| crystal | space group | method | maximum on-site magnetic moment [μ_B] | spontaneous magnetization [T] | modulus of the electron spin polarization P(EF) [%] | energy of the lowest non-ferromagnetic order relative to the ferromagnetic state [meV per magnetic atom] |
|---|---|---|---|---|---|---|
| Sc2Co6B | I4/mmm | DFT-r2SCAN | 1.18 | 0.00 | 0.00 | -5 |
| RhNiCeAs2 | P4/nmm | DFT-r2SCAN | 0.91 | 0.04 | 34 | -89 |